Calculated properties

DFT (r2SCAN) predicts that the (110) surface of VZn [P4/mmm] has a work function of 3.68 eV. DD-RSH-CAM with spin-orbit coupling predicts that SrLiAs [Pnma] has a calculated excess of the least direct gap over the band gap by DD-RSH-CAM of 0.00 eV. DFT (r2SCAN) predicts that Pd4RbSb12 [Im-3] has a root-mean-square Fermi velocity of 4.55 10⁵ m/s, a plasma frequency along a of 3.55 eV, a plasma frequency along b of 3.55 eV and a plasma frequency along c of 3.55 eV. DFT (r2SCAN) predicts that Cu2GeTeSe2 [Imm2] has a mean absorption of a small sphere in water from 400 to 700 nm of 10.0 μm² per μm³.